According to r²SCAN with the gap of HSE06, with independent particles, BaGe4O9 (P321) has a largest principal refractive index in the long-wavelength limit of 1.76 and a WDD single-effective-oscillator energy Eo of 11.5 eV. According to r²SCAN+rVV10, CaTh3P4 (Cmmm) has an E_form of -1.69 eV/atom. According to r²SCAN, YPt2In (P63/mmc) has a D_calc of 12.21 g/cc, an E_hull (compound itself excluded from the hull) of -30 meV per atom and a total DOS at the Fermi energy of 0.56 per eV per atom. At the r²SCAN, from the optical spectrum level, GeSb3Se6 (R3) shows a plasma frequency of the Drude term of 1.60 eV. At the Boltzmann equation in r²SCAN+rVV10 level, SrBiSe2F (P4/nmm) shows an off-diagonal share of the lattice thermal conductivity at room temperature from r2SCAN Boltzmann transport of 11.92 %, an average relative linewidth ⟨Γ/ω⟩ at room temperature from the r2SCAN phonon Boltzmann equation of 4.71 % and a r2SCAN BTE lattice thermal conductivity at room temperature, averaged over x, y and z of 1.86 W/m·K. At the r²SCAN level, Mg2Ge3O8 (P63mc) shows a volume of 10.3 Å³/atom. According to r²SCAN+rVV10, Mg6GaGe2 (20-21) (P-62m) has an E_surf of 0.92 J/m^2. At the r²SCAN level, L12 Fe3Ge shows a D_calc of 8.11 g/cc, an E_hull (compound itself excluded from the hull) of -17 meV per atom, a cohesive energy of 4.54 eV/atom and a total DOS at the Fermi energy of 0.35 per eV per atom. At the phonons alone in PBEsol, with the spins held in order, at 300 K level, ZrMn4Ga4Al4 (I4/mmm) shows an electron MFP for e-ph scattering ℓe-ph(300 K) of 3.3 nm and a ρph(300 K) of 57.44 μΩ-cm. According to r²SCAN, BiRe2O6 (C2/c) has a total magnetic moment per atom of 0.00 μ_B/atom. According to r²SCAN+U, CaCu2O4 (I41/a) has a D_calc of 5.02 g/cc and an E_hull (compound itself excluded from the hull) of -44 meV per atom. According to Boltzmann equation in r²SCAN, low-temperature tetragonal La2CoO4 (temperature: 300, grain: 50) (remark: without scattering by spins) has a r2SCAN BTE lattice thermal conductivity at room temperature, averaged over x, y and z of 2.43 W/m·K, a lowest principal lattice thermal conductivity at room temperature from the phonon Boltzmann equation with r2SCAN force constants of 2.37 W/m·K, a κL,max/κL,min at room temperature (r2SCAN, BTE) of 1.04 and a r2SCAN orientationally averaged lattice thermal conductivity κ_lat for 50 nm grains at room temperature of 2 W/m·K.